When a Cl atom (bonded to Ge of the surface) of reacted SiH2Cl2 (split into ClH2Si (on Ge) and Cl (on Ge)) on bare Ge(100) in the p(2×2) buckled-dimer reconstruction (surface coverage 0.78 nm⁻²) is calculated with HSE06 ΔSCF on r2SCAN+rVV10 geometries (remark: its lab check passed, but had no case like this; other products may be lower), the core-level Cl 2p3/2 binding energy (from the vacuum level of the adsorbate-free surface, calibrated to one measured line) is 203.07 eV.
We ran r2SCAN with HSE06 band edges on a substitutional molybdenum impurity at the germanium site (Mo$_{\mathrm{Ge}}$) in α-quartz germanium dioxide (space group P3$_1$21, No. 152) (remark: such peaks were too low in GaN) and found that its emission peak if radiative (hole capture at charge +1) is 1.74 eV.
When vacancy-mediated gallium diffusion on the aluminum sublattice in theta-alumina (path: the lowest for long-range travel along one line, charge -3) is calculated with DFT (r2SCAN) (remark: a rival form or path lies close; not checked against measurements), the lowest principal value of the saddle's elastic dipole less the ground state's orientation average (positive if it expands the crystal) is -5.4 eV, the middle principal value of the saddle's elastic dipole less the ground state's orientation average (positive if it expands the crystal) is -4.0 eV and the highest principal value of the saddle's elastic dipole less the ground state's orientation average (positive if it expands the crystal) is 6.5 eV.
We ran DFT (r2SCAN) on the In-Pd complex formed by replacing two Cu atoms with one In and one Pd in Cu (copper) (space group Fm$\bar{3}$m, No. 225) (108-atom host supercell) and found that its In-Pd distance (in the most stable configuration found) is 2.63 Å.
When the reaction ScCpCl* → ScCl* + (Cp)* on Sc/Si-terminated ScSi(010) (axes c < a < b) is calculated with rev-vdW-DF2 (remark: this method puts whole depositions too far uphill; the program warned about an electronic state), the reaction energy (each species adsorbed separately) is 1.01 eV.
When the reaction Co* + 2 Cl* + TMEDA(g) → Co vacancy + CoCl2(TMEDA)(g) (TMEDA = tetramethylethylenediamine) at a top Co atom (originally bonded to 5 Cl) on CoCl$_2$ (10$\bar{1}$4) surface (A = 1.49 nm² per surface cell) is calculated with rev-vdW-DF2//r2SCAN+rVV10 (remark: not checked against measurements), the overall reaction energy per atom removed is 0.03 eV.
When the H$_2$O$_2$/Ni(111) adsorption system is calculated with optB88-vdW//rev-vdW-DF2 (remark: the same calculation in rev-vdW-DF2 missed its lab check on binding energies), the harmonic free energy of adsorption at 10 Pa (200 °C) is 0.50 eV, the harmonic free energy of adsorption at 10 Pa (300 °C) is 0.72 eV and the harmonic free energy of adsorption at 10 Pa (400 °C) is 0.93 eV.
When the I_Si defect 1.9 Å beneath the Co/Si-terminated (110) surface of CoSi$_2$ is calculated with BEEF-vdW on rescaled rev-vdW-DF2 geometries (remark: the same calculation in rev-vdW-DF2 missed its lab check on pure metals), the substitution energy (I taken from gaseous HI minus ½ H2, Si returned to solid Si) is 3.41 eV and the segregation energy (from the like site 3.8 Å deep, negative if this site is favored) is -0.26 eV.
We ran B3LYP-D4/C-PCM on the fourth transition state in the aqueous cleavage of the Si-O bond of Si(OSiH3)2(OH)-OH (a cluster model of SiO2) by HF with H3O⁺ (3 further explicit waters, etchant at 1 mol/L, its parts already together, associative path; at this point: H transfer) and found that its Si-O distance (bond to the leaving group) is 1.724 Å and its magnitude of the imaginary frequency is 461 cm-1.
When the aqueous reaction HF + GeH(GeH3)(SiH3)2 → GeHF(SiH3)2 + GeH4 (undissociated molecules at 1 mol/L in pure water, no explicit solvent) is calculated with PBE0-D3(BJ)/SMD//B3LYP-D4 (remark: checked against only a few measurements; the continuum hydrates HF too weakly), the Gibbs energy of reaction at 25 °C is 3.6 kJ/mol.
We ran DFT-PBEsol on tetragonal (P42/nmc) HfO$_2$ co-doped with 3.12 at.% Al and 3.12 at.% Nb (cation basis) (unstressed, disorder represented by a single Hf$_{30}$AlNbO$_{64}$ quasirandom cell) (remark: not checked against measurements; the tetragonal cell is distorted, and is tetragonal only on average; the cell is held, and may deform if free) and found that its mean optical permittivity is 5.08.
When the transformation of H$_2$O plus Si(GeH$_3$)$_2$(SiH$_3$)(SiH$_2$OH) into SiH$_2$(OH)$_2$ plus SiH(GeH$_3$)$_2$(SiH$_3$) under aqueous conditions (non-ionized species at 1 mol·L⁻¹ in pure water, solvent not modeled explicitly) is calculated with DLPNO-CCSD(T)/CBS//B3LYP-D4 plus ωB97M-V/SMD solvation (remark: checked against only a few measurements), the Gibbs energy of reaction at 25 °C is -98.4 kJ/mol.
We ran r2SCAN ΔSCF on r2SCAN+rVV10 geometries on a C atom (in C3H9Si; bonded to 3 H and Si; one of 3 alike) of the adsorbed product of the step SiMe3(NMe2) → SiMe3* + NMe2* on bare Pt(111) (coverage 0.94 per nm²) (remark: not checked against measurements; the program warned about the relaxation's electronic state; the product may have lower forms) and found that its core-level C 1s binding-energy shift (relative to C bonded to 3 H and Si in gaseous SiMe3(NMe2), after adding the adsorbate-free surface's work function) is -0.80 eV, its initial-state part of the C 1s shift (relative to C bonded to 3 H and Si in gaseous SiMe3(NMe2), after adding the adsorbate-free surface's work function) is 1.25 eV and its final-state (screening) part of the C 1s shift (relative to C bonded to 3 H and Si in gaseous SiMe3(NMe2), after adding the adsorbate-free surface's work function) is -2.05 eV.
We ran DFT (LDA) on P21/c monoclinic ZrO$_2$ with cation-site Al (3.12%) and anion-site F (1.56%) (unstressed, disorder represented by a single Zr$_{31}$AlO$_{63}$F quasirandom cell) (remark: not checked against measurements) and found that its shortest edge of the pseudocubic cell is 5.082 Å, its middle edge of the pseudocubic cell is 5.159 Å and its longest edge of the pseudocubic cell is 5.253 Å.
We ran scalar-relativistic LDA on an isolated neutral Ne–S atom pair (lowest electronic state found, relative to the separated-atom limit) (remark: not checked against measurements) and found that its interaction energy (2.4 Å apart) is 0.091 eV, its interaction energy (2.6 Å apart) is -0.001 eV and its interaction energy (2.8 Å apart) is -0.031 eV.
When gaseous TiMeCl3⁺ (doublet, cation of: trichloro(methyl)titanium) is calculated with ωB97X-D3(BJ), the zero-point energy is 1.017 eV, the lowest harmonic wavenumber is 88 cm-1 and the highest harmonic wavenumber is 3230 cm-1.